Calculated properties

| crystal | case | functional | remark | result |
|---|---|---|---|---|
| H-terminated Ge(100)-(2×1) (one H per dimer atom) | etch step (*Ge)2(*GeH)Ge• + NF3(g) → (*Ge)2(*GeH)GeF + NF2(g) (the dangling bond taking F from NF3), 1.28 nm² cell | r2SCAN+rVV10 | this method missed its lab check on barriers; semilocal DFT tends to lower or remove radicals' barriers | activation barrier (from the adsorbed state) 0.18 eV; transition-state energy (relative to the separated reactants) 0.02 eV; reverse barrier (from the adsorbed products) 2.46 eV; overall barrier (largest rise from any state to a later one, desorption included) 0.18 eV |
| H-terminated Si(100)-(2×1) (one H per dimer atom) | etch step H2O2(g) → H2O (near the surface, with no covalent bond to it) + O (on the site's neighbour Si and a further Si), with the surface's Si-Si and P-Si parted (the first reaction of H2O2 near the Si-Si back bond of (*Si)2(*SiH)SiH; doped with P; P in place of a subsurface Si, two bonds from the site), 1.18 nm² cell | RPBE//r2SCAN+rVV10 | r2SCAN+rVV10 missed its lab check on barriers; a state is metallic, and so sensitive to the k-mesh; another bond may react more easily; for very heavy doping, and the dopant's effect is uncertain by about 0.1 eV | activation barrier (from the adsorbed state) 0.22 eV; transition-state energy (relative to the separated reactants) 0.36 eV; reverse barrier 3.76 eV; overall barrier (largest rise from any state to a later one) 0.36 eV |
| OH-terminated α-cristobalite SiO2(101) with 4.9 OH nm⁻² as single silanols | reaction O-H* + SnEt4 → O-SnEt3* + C2H6 (first ligand exchange), 1.63 nm² cell | RPBE//r2SCAN+rVV10 | r2SCAN+rVV10 missed its lab check on barriers | activation barrier (from the adsorbed state) 1.04 eV; transition-state energy (relative to the separated reactants) 1.56 eV; reverse barrier (from the adsorbed products) 2.15 eV; overall barrier (largest rise from any state to a later one, desorption included) 1.56 eV |
| otherwise clean (110)-oriented InAs surface | reaction CH3* + H* → CH4(g) (recombinative desorption) at two bonded surface atoms (In-CH3 and As-H), 1.57 nm² cell | RPBE//r2SCAN+rVV10 | r2SCAN+rVV10 missed its lab check on barriers | activation barrier 1.46 eV; reverse barrier (from the adsorbed products) 2.21 eV |